Formula	Case	Theory	Remark	Result
O vacancy near the amorphous SiO₂/amorphous InGaZnO₄ interface	distance to interface 2 = 3.0 Å, in a-SiO₂, Si coordination number 2	HSE06	one site in one model; a metastable level; this method missed its lab check	(+1/0) charge transition level above the a-InGaZnO₄ VBM 2.47 eV; EC − Et (+1/0, a-InGaZnO₄) 0.15 eV; (+1/0) charge transition level above the a-SiO₂ VBM 3.43 eV; EC − Et (+1/0, a-SiO₂) 4.04 eV
missing O atom with 2 H atoms added, near the boundary of amorphous Al₂O₃ on amorphous InGaZnO₄	at a depth of 1.4 Å in amorphous Al₂O₃ from interface 2	r²SCAN	one site in one model; one charge is only metastable; the passivant doesn't stay bonded at the defect; includes a wider rearrangement of the stack; an unsure charge correction; the same calculation in HSE06 missed its lab check	(+4/+2) charge transition level above the a-InGaZnO₄ VBM 1.55 eV
O vacancy near the amorphous HfO₂/amorphous InGaZnO₄ interface	site in the amorphous InGaZnO₄ film, 6.3 Å off interface 1, bonds to 2 gallium and 1 indium	TASK	one site in one model; a metastable level in HSE06; the glass itself may hold the carrier; a nearby site is lower; a lower state of another sort isn't counted; not converged with the cell's size; a lower structure may be missing; the same calculation in HSE06 missed its lab check	(+2/+1) charge transition level above the a-InGaZnO₄ VBM 2.23 eV